At the r2SCAN meta-GGA level, Cu1 Mo2 O6 (space group P-1) shows a magnetic moment of 0.0 μB per atom.

At the r2SCAN+rVV10 level, a neutral Ag monovacancy (V_{Ag}) in Ag3 Cs6 Mn1 Ta2 Te12 (space group Fddd) shows a change of the net moment by a vacancy of 1 μB.

At the r2SCAN meta-GGA level, Nb5 O16 Ru3 (space group P-421m) shows a bulk modulus of 245 GPa.

According to r2SCANh, Ag7CuP8N16 (space group P-4) has a magnetic moment of 0.0 μB per atom.